Computed values

Compound	Symmetry	Case	experimental value	Functional	Result
MoWVSi6	#42	(100) face, 6.8 Å thick film	-	DFT (PBE)	N(E) within ~0.2 eV of EF 0.901 states/eV per atom
Heusler InAu2Sc	-	-	-	DFT (PBEsol)	formation energy -0.66 eV atom⁻¹
LiScTe4	P21/c	(001) surface, 3.5 Å film	-	DFT (PBE)	VBM depth below vacuum 4.71 eV
ZnSiCS	#160	-	-	PET-OMat-S (machine-learned potential)	atomic volume 14.2 Å³ per atom
rock-salt silver chloride	-	(001) face, 16.9 Å thick film	AgCl (Fm-3m): ionisation energy = 6 eV (photoemission threshold)	PBE+D3	VBM depth below vacuum 5.54 eV
hafnium nitride	#225	Ti_{Hf} defect, 1 of 16 replaced	-	DFT (PBE)	N(E) within ~0.4 eV of EF 0.285 states/eV per atom
α-Zr	P63/mmc	(0001) surface, 5.2 Å film	Zr (α (hcp), P63/mmc): mean surface energy = 1.9 J/m²	EAM (force field)	surface formation energy 1.52 J m⁻²
RhPtNiAl3	Amm2	-	-	MACE-MPA-0 (machine-learned potential)	formation energy -0.89 eV atom⁻¹